At the GGA-PBEsol level, Au replacing In (AuIn) in damiaoite (In2Pt) (1 out of 16) shows a density of states N(E) averaged over approximately E_F ± 0.4 eV of 0.389 states/eV per atom.
According to GGA-PBEsol, Mn replacing Sc (MnSc) in Pt9CrSc2 (space group No. 123) (1 out of 4) has a density of states N(E) averaged over approximately E_F ± 0.4 eV of 0.812 states/eV per atom, a spin polarization near E_F of 36.94 %, a cell spin magnetic moment of 8.601 μB and a largest single-site spin moment (m_max) of 3.813 μB.
At the HSE12s level, Ir3MgSr2Sb4 (space group No. 21) shows a density of states N(E) averaged over approximately E_F ± 0.4 eV of 0.384 states/eV per atom.
At the HSE03 level, SnAuPd2 (space group No. 123) shows a density of states N(E) averaged over approximately E_F ± 0.4 eV of 0.421 states/eV per atom.
At the LDA level, a neutral native Ca interstitial (Ca_i) in BiSnCa2O6 (space group No. 146) (cell size N_atoms = 30) (remark: doubtful: the average over energy may be far from the value at the Fermi level itself, and can even change the other way) shows a density of states N(E) averaged over approximately E_F ± 0.4 eV of 0.095 states/eV per atom.
At the r²SCAN level, Ti replacing Zr (TiZr) in GaCuZr (space group No. 216) (1 out of 8) shows a density of states N(E) averaged over approximately E_F ± 0.4 eV of 0.202 states/eV per atom.
At the r2SCAN+rVV10 level, Pt substituting for Pd in B2 PdAl (space group Pm-3m) (1 in 16) shows a density of states N(E) averaged over approximately E_F ± 0.4 eV of 0.321 states/eV per atom.
According to HISS, Au replacing Rh (AuRh) (site 4 of 4) in Pt4Rh7Ru (space group No. 164) (with 14.3% gold) has a density of states N(E) averaged over approximately E_F ± 0.4 eV of 0.823 states/eV per atom.
According to HSE, a neutral Zn-on-Co antisite in ZrCoZn4 (space group Pmma) (24-atom cell) has a density of states N(E) averaged over approximately E_F ± 0.4 eV of 0.354 states/eV per atom.
At the vdW-DF-C09 level, BiAu2In (space group No. 59) shows a density of states N(E) averaged over approximately E_F ± 0.4 eV of 0.383 states/eV per atom.
At the GGA-PBEsol level, Ti substituting for Zr in ZrInSb2 (space group Amm2) (1 in 6) shows a density of states N(E) averaged over approximately E_F ± 0.4 eV of 0.388 states/eV per atom.
At the GGA-PBEsol level, W substituting for Ta (16-fold site) in Ta3Nb3Co7 (space group R3m) (1 in 12) shows a density of states N(E) averaged over approximately E_F ± 0.4 eV of 1.222 states/eV per atom.
According to r²SCAN, In4IrSr (space group No. 51) has a density of states N(E) averaged over approximately E_F ± 0.4 eV of 0.277 states/eV per atom.
At the r2SCAN+SOC level, a neutral Ta-on-Cu antisite in TaCuGe (space group Pnma) (24-atom cell) shows a density of states N(E) averaged over approximately E_F ± 0.4 eV of 0.325 states/eV per atom.
According to BEEF-vdW, GaZn3Au4Sr2 (space group No. 21) has a density of states N(E) averaged over approximately E_F ± 0.4 eV of 0.424 states/eV per atom.
According to r²SCAN, Au3AgPd20 (space group No. 139) has a density of states N(E) averaged over approximately E_F ± 0.4 eV of 1.384 states/eV per atom and a mixing enthalpy with respect to P4/mmm Pd5Au and P4/mmm Pd5Ag of -3.339 meV/atom.
At the HISS level, Ta replacing Sc (TaSc) in L21 InNi2Sc (1 out of 8) shows a density of states N(E) averaged over approximately E_F ± 0.4 eV of 0.427 states/eV per atom.
At the r2SCAN+SOC level, MoPt3 (space group P4/mmm) shows a density of states N(E) averaged over approximately E_F ± 0.4 eV of 0.799 states/eV per atom.
At the LDA level, Ni replacing Co (NiCo) (next to 12 Co) in Co5RhRu2 (space group No. 156) (with 20% nickel) (remark: doubtful) shows a density of states N(E) averaged over approximately E_F ± 0.4 eV of 1.284 states/eV per atom, a spin polarization near E_F of -14.77 %, a cell spin magnetic moment of 4.688 μB and a largest single-site spin moment (m_max) of 1.690 μB.
At the HSE level, Ni replacing Au (NiAu) (site 3 of 4) in In2CuAu9 (space group No. 123) (1 out of 18) shows a density of states N(E) averaged over approximately E_F ± 0.4 eV of 0.263 states/eV per atom.
According to rVV10, Pb replacing Sn (PbSn) in α-SnO (1 out of 16) has a density of states N(E) averaged over approximately E_F ± 0.4 eV of 0.028 states/eV per atom.
According to r²SCAN, a neutral Ti vacancy in ZrTiNb2N4 (space group P3m1) (32-atom cell) has a density of states N(E) averaged over approximately E_F ± 0.4 eV of 0.322 states/eV per atom.
At the mBEEF level, Bi substituting for Si in Co2HfSi2 (space group I4/mmm) (1 in 10) shows a density of states N(E) averaged over approximately E_F ± 0.4 eV of 0.504 states/eV per atom.
At the WC level, ordered Ba2.5Sr0.5LaIn4 (space group No. 139) shows a density of states N(E) averaged over approximately E_F ± 0.4 eV of 0.728 states/eV per atom.
According to HSE, a neutral Hf vacancy (site 3 of 3) in Hf3VC2As2 (space group P3m1) (32-atom cell) has a density of states N(E) averaged over approximately E_F ± 0.4 eV of 0.363 states/eV per atom.
At the r²SCAN level, neutral Ti on the Cu site (TiCu) in Al6CuTi (space group No. 123) (cell size N_atoms = 32) shows a density of states N(E) averaged over approximately E_F ± 0.4 eV of 0.467 states/eV per atom.
According to r²SCAN, Au replacing Ag (AuAg) (site 2 of 4) in AlAg (space group No. 42) (1 out of 12) has a density of states N(E) averaged over approximately E_F ± 0.4 eV of 0.333 states/eV per atom.
According to AM05, neutral Al on the Zr site (AlZr) in Al8NiZr2 (space group No. 123) (cell size N_atoms = 33) has a density of states N(E) averaged over approximately E_F ± 0.4 eV of 0.370 states/eV per atom.
At the HSE level, neutral In on the Ag site (InAg) in Ga2InAg (space group No. 123) (cell size N_atoms = 32) shows a density of states N(E) averaged over approximately E_F ± 0.4 eV of 0.317 states/eV per atom.
According to LDA, Pd replacing Cr (PdCr) in L12 Pt3Cr (space group No. 221) (with 25% palladium) has a density of states N(E) averaged over approximately E_F ± 0.4 eV of 1.263 states/eV per atom, a spin polarization near E_F of 40.17 %, a cell spin magnetic moment of 6.23 μB and a largest single-site spin moment (m_max) of 2.360 μB.
At the GGA-PBEsol level, N replacing C (NC) (next to 1 Si and 3 W) in WNbSi2C4 (space group No. 156) (1 out of 16) shows a density of states N(E) averaged over approximately E_F ± 0.4 eV of 0.347 states/eV per atom.
At the GGA-PBEsol level, a neutral Ga vacancy (9-fold site) in Sr2ZnGa2 (space group C2/m) (30-atom cell) shows a density of states N(E) averaged over approximately E_F ± 0.4 eV of 0.623 states/eV per atom.